First-principles data

wurtzite-type GaN substituted with calcium on 6.25% of the cation sites and compensating nitrogen vacancies on 2.08% of the nitrogen sites, unstressed, disorder represented by a single Ga$_{45}$Ca$_{3}$N$_{47}$ quasirandom cell
functional: r2SCAN+rVV10
remark: the same calculation in HSE06 missed its lab check
calculated E$_{gap}$ (counting any defect levels): 1.27 eV

gas-phase dissociation GaMe2(NEtMe) → GaMe(NEtMe) + CH3
functional: r2SCAN-D4//ωB97X-D3(BJ)
remark: not checked against measurements
D_0: 3.01 eV

breaking of the Ge-Si bond in a cluster model of SiGe, Ge(SiH$_{3}$)$_{2}$F-SiH$_{3}$, on reaction with HF in the aqueous phase, 3 additional explicit water molecules, 1 M etchant, associative mechanism
functional: LC-ωPBE-D3(BJ)/SMD//B3LYP-D4
remark: this method missed its lab check; in ωB97M-V/SMD it lies below a neighboring minimum, so is no barrier from that side
Gibbs free energy of the first transition state (Ge-F bond formation and H transfer) relative to the separated reactants at 25 °C: 33.3 kJ/mol

InGaZnO$_{4}$ (R3m) containing 3.1×10²¹ cm⁻³ of Lu_Ga defects (25% of Ga sites), non-SOC calculation, crystal with distinct Ga and Zn layers, ordered array of charge-neutral dopants, undoped lattice constants from r2SCAN
functional: HSE06 on r2SCAN geometries
remark: not checked against measurements
E$_{V}$(doped) − E$_{V}$(undoped) with the host cores aligned: 0.007 eV
retained spectral weight at the valence band maximum (VBM): 96 %
Lu-projected weight of the valence-band edge: 0.7 %
E$_{C}$(doped) − E$_{C}$(undoped) with the host cores aligned: 0.173 eV
retained spectral weight at the conduction band minimum (CBM): 94 %
fraction of the conduction band edge state on lutetium: 2.8 %